Calculated properties

r2SCAN predicts that ordered W0.1875Mo0.8125 (Amm2, no. 38) has a formation energy from the elements of 0.00 eV atom⁻¹.

r2SCAN+rVV10 gives a film of orthorhombic GeAsSe (001) on HfO2 (100) (Pca2_1), coincidence cell 2 an interfacial work of separation of 0.482 J/m², a shortest film–substrate distance of 2.98 Å and an interface dipole barrier of -0.870 eV.

r2SCAN+rVV10 with HSE06 band edges predicts that a HfSSe/Mo0.25W0.75Te2 heterobilayer (remark: unreliable, as it has next to no gap) has an electron barrier from Mo0.25W0.75Te2 into HfSSe of -1.08 eV.

r2SCAN+rVV10 predicts that a film of tetragonal TaNi2 (001) on rhombohedral BaNiF6 (10-10) has a shortest film–substrate distance of 1.83 Å and an interface dipole barrier of -1.91 eV.

r2SCAN+rVV10 predicts that ML PtTe2 supported on PdTe2 has an energy per unit area to separate the interface into unrelaxed slabs of 0.435 J/m², a vertical separation d_z at the interface of 2.86 Å, a WF of the contact of 4.83 eV and a vacuum level change (sheet-covered minus bare surface) of -0.318 eV.

r2SCAN+rVV10 gives a film of cubic Co (100) on cubic MnSe (100) a shortest film–substrate distance of 2.44 Å and an interface dipole barrier of 0.527 eV.

r2SCAN+rVV10 predicts that a film of cubic Ag (100) on rhombohedral CuGaO2 (01-12) (remark: this method failed a lab check: work of separation) has an interfacial work of separation of 1.00 J/m².

r2SCAN+rVV10 gives a film of cubic RuAl (100) on cubic MgO (100), coincidence cell 2 (remark: this method failed a lab check: work of separation) an interfacial work of separation of 1.61 J/m².

r2SCAN+rVV10 with HSE06 band edges gives cubic NdZn (110)/cubic La2O3 (110) (remark: this method failed a lab check: a barrier's change between two metals on one substrate; 4f levels left out) an electron barrier height of 0.675 eV and a hole barrier height of 4.23 eV.

r2SCAN+rVV10 gives a film of cubic Pt (111) on orthorhombic Ag2SO4 (001) a shortest film–substrate distance of 2.13 Å and an interface dipole barrier of 0.0883 eV.

r2SCAN+rVV10 predicts that P4/nmm WO3(001) on F-43m GaP(100) has a shortest film–substrate distance of 1.88 Å and an interface dipole barrier of 0.111 eV.

r2SCAN+rVV10 predicts that a film of tetragonal K2HgO2 (001) on monoclinic InGa3N4 (010) [wurtzite (11-20)] has an interfacial work of separation of 0.867 J/m², a shortest film–substrate distance of 2.15 Å and an interface dipole barrier of -2.85 eV.

r2SCAN with HSE06 band edges predicts that a film of Cu on BP (110) (remark: this method failed a lab check: a barrier's change between two contacts on one III–V crystal; this method failed a lab check: a barrier's change between two nitrides or other such compounds on Si or Ge) has an electron barrier height of 1.26 eV and a hole barrier height of 0.685 eV.

r2SCAN+rVV10 predicts that ML MoSSe (S side down) supported on Pd (100) has an energy per unit area to separate the interface into unrelaxed slabs of 1.67 J/m², a vertical separation d_z at the interface of 2.21 Å, a WF of the contact of 5.17 eV and a vacuum level change (sheet-covered minus bare surface) of -0.713 eV.

r2SCAN+rVV10 gives a film of cubic Cu (111) on orthorhombic Ca3SiO (100) (remark: this method failed a lab check: work of separation) an interfacial work of separation of 1.30 J/m².

r2SCAN+rVV10 gives ML α-In2Se3 (tetrahedral In down) supported on TiSe2 an energy per unit area to separate the interface into unrelaxed slabs of 0.234 J/m², a vertical separation d_z at the interface of 3.41 Å, a WF of the contact of 5.53 eV and a vacuum level change (sheet-covered minus bare surface) of 1.08 eV.

r2SCAN+rVV10 with HSE06 band edges gives the cubic Lu2O3 (100)/tetragonal Ca4As2O (001) heterojunction a hole barrier from Lu2O3 into Ca4As2O of -3.76 eV and an electron barrier from Ca4As2O into Lu2O3 of 0.0969 eV.

r2SCAN+rVV10 predicts that a film of tetragonal TiAl (110) on cubic ZnSe (100) has a shortest film–substrate distance of 2.64 Å and an interface dipole barrier of -0.252 eV.

r2SCAN+rVV10 predicts that a film of cubic Ag (110) on tetragonal BaTiO3 (110), coincidence cell 2 (remark: this method failed a lab check: work of separation) has an interfacial work of separation of 0.903 J/m².

r2SCAN gives ordered Ta0.5Nb0.5O2 (I4_1, no. 80) a bulk modulus B of 242 GPa.

derived from HSE06 and from an estimate of the branch point (r2SCAN+rVV10) predicts that ordered PbTe0.8Se0.2 (I4/mmm, no. 139) has a shifted CNL position E_CNL − E_C of -0.504 eV.

r2SCAN predicts that the interface between AuPt and a-HfSiO4 (remark: a learned potential made the glass) has a separated-electrode WF of 5.23 eV and a work per unit area to separate the interface without relaxation of 0.457 J/m².

r2SCAN+rVV10 with HSE06 band edges predicts that cubic Au (110)/tetragonal Ag4SiO4 (111) (remark: this method failed a lab check: a barrier's change between two metals on one substrate) has an electron barrier height of 1.02 eV and a hole barrier height of 0.778 eV.

r2SCAN+rVV10 predicts that a Rh (001)/TiO2-terminated SrTiO3 (001) stack (remark: this method failed a lab check: a work of adhesion's change between two substrates) has an interfacial work of separation of 1.79 J/m², a work of adhesion (limited to the metal's work of cohesion) of 1.79 J/m² and an equilibrium wetting angle θ_eq of 115 degrees.

r2SCAN+rVV10 with HSE06 band edges gives arsenene on GaSe an electron barrier from GaSe into arsenene of -0.197 eV.

a dielectric-dependent hybrid + spin-orbit coupling gives β-Al0.25In0.25Ga1.5O3/β-(In0.25Ga0.75)2O3, strained to β-Al0.25In0.25Ga1.5O3 (010) (remark: this method failed a lab check: barrier for holes) a hole barrier from β-Al0.25In0.25Ga1.5O3 into β-(In0.25Ga0.75)2O3 of -0.0247 eV.

r2SCAN+rVV10 predicts that ML GaS supported on NiTe2 has an energy per unit area to separate the interface into unrelaxed slabs of 0.235 J/m², a vertical separation d_z at the interface of 3.56 Å, a WF of the contact of 4.65 eV and a vacuum level change (sheet-covered minus bare surface) of -0.128 eV.

r2SCAN predicts that BaZnS2 (Pnma) has a formation energy from the elements of -1.69 eV atom⁻¹.

r2SCAN+rVV10 predicts that Fm-3m Al(111) on R-3c GaF3(0001) has a shortest film–substrate distance of 1.72 Å.

r2SCAN+rVV10 gives a film of cubic TiRu (110) on cubic SnTe (100) (remark: this method failed a lab check: work of separation) an interfacial work of separation of 2.38 J/m².

r2SCAN+rVV10 with HSE06 band edges predicts that tetragonal Mo3B2 (110)/tetragonal HfO2 (100), coincidence cell 2 (remark: this method failed a lab check: a barrier's change between two metals on one substrate) has an electron barrier height of 2.22 eV and a hole barrier height of 4.09 eV.

r2SCAN+rVV10 predicts that a film of hexagonal Dy (10-10) on tetragonal Ba2ZrO4 (001) (remark: this method failed a lab check: work of separation) has an interfacial work of separation of 1.27 J/m².